First-principles data

Hf2 Pd1 Si4 Zr1 in Pm; DFT (PBEsol); D(E) averaged from about 0.4 eV below to about 0.4 eV above E$_F$: 0.493 states/eV per atom
Ag2 Mo4 Ni1 Pt1 in Pmm2, 2/2 superlattice; DFT (PBE); calculated density: 11.53 g/cc; average distance from each atom to its closest neighbor: 2.700 Å; a: 2.718 Å; unit cell dimension b: 4.509 Å; c-axis lattice parameter: 20.06 Å; average distance from Pt to its 12 nearest neighbors: 2.814 Å
Ga2 Se1 Te1, sheet, 180°-twisted bilayer with Se in the hollow position; DFT-LDA (remark: doubtful); ionization potential (IP): 5.0 eV
As1 Ga1 In1 P1 in Pmm2, 1/1 superlattice; PET-OMAD-S (machine-learned potential); incompressibility: 64 GPa
Ga2AsP in P21/m, 2 + 2 superlattice; DFT (PBE); calculated density: 4.525 g/cc; average distance from each atom to its closest neighbor: 2.392 Å; a: 8.024 Å; unit cell dimension b: 3.978 Å; c-axis lattice parameter: 11.28 Å; β (conventional cell): 90.66 °
Al4 As4 Ga1 In1 P2 in Pmm2, 1/1 superlattice; PBE+D3 (remark: doubtful: it includes the strain energy of another functional's geometry); heat of formation: -0.4 eV/atom
anatase-type ZrO$_2$ in I4$_1$/amd; RPBE; calculated energy band gap: 4.0 eV; vs observed: ZrO2 (phase not stated): band gap = 5.8 eV
Cd1 Mg1 S2 Se2 Zn2 in P3m1, 2/2 superlattice; DFT (PBEsol); c$_{33}$: 110.9 GPa; c$_{44}$: 17.73 GPa; highest Gamma-point phonon wavenumber of the calculated cell: 371.3 cm-1
Mo1 Te2, sheet, 180°-twisted bilayer with Te in the hollow position; r2SCAN+rVV10; ionization potential (IP): 5.1 eV
F1 La1 Te1 in P6$_3$mc; r2SCAN meta-GGA; calculated density: 5.601 g/cc; average distance from each atom to its closest neighbor: 2.759 Å; a: 4.331 Å; c-axis lattice parameter: 10.42 Å; average distance from La to its 3 nearest neighbors: 2.541 Å
Sb1 Sc1 Se2 Te1, sheet, bilayer, parallel stacking, Te above subsurface Se; DFT-LDA (remark: doubtful); work function: 4.1 eV
Ag1 As1 Au1 Na1 in Amm2, 1/1 superlattice; DFT (PBE); D(E) averaged from about 0.4 eV below to about 0.4 eV above E$_F$: 0.136 states/eV per atom
Ba1 O6 Sn1 Sr1 Ti1 in P4mm, 1/1 superlattice; PBEsol+U (remark: doubtful); electron band mass: 0.43 m0
Al3 As4 Ga3 Sb2 in Pc, 2/2 superlattice; DFT (PBE); V/N: 26 Å^3/atom
In1 Se1, sheet; PET-MAD-S 1.6+D3(BJ) (machine-learned potential); heat of formation: -0.6 eV/atom
Ge1 La1 Pt1 in I4$_1$md; AM05 (remark: doubtful: it includes the strain energy of another functional's geometry); heat of formation: -1.1 eV/atom
As1 Nb1 P1 Ta1 in Pmn2$_1$, 2/2 superlattice; DFT (PBE); heat of formation: -0.8 eV/atom
Se2 Ta1, sheet, double layer, interlayer rotation 180°, Se–Se eclipsed across the interface; PBE+D3(BJ); D(E) averaged from about 0.2 eV below to about 0.2 eV above E$_F$: 0.802 states/eV per atom; binding energy per unit area between the two layers: 0.381 J/m2
ScInB2N4 in P3m1, 2 + 2 superlattice; DFT (PBE) (remark: doubtful: it includes the strain energy of another functional's geometry); heat of formation: -0.3 eV/atom
Ag1 Cu1 Sn1 in I4/mmm; DFT (PBEsol); heat of formation: 0.0 eV/atom
Ga1 In1 Se1 Te1, sheet; PBE+D4 (remark: doubtful); CBM depth below vacuum: 3.7 eV
In2 S4 Zn1, sheet, two monolayers stacked with a 180° twist, sulfur above deeper-lying sulfur; r2SCAN+D3(BJ) (remark: doubtful); work function: 7.1 eV
C1 Hf4 N1 in I$\bar{4}$m2; AM05; heat of formation: -1.1 eV/atom
Mo1 Se4 W1 in P$\bar{6}$m2; DFT-LDA; heat of formation: -0.7 eV/atom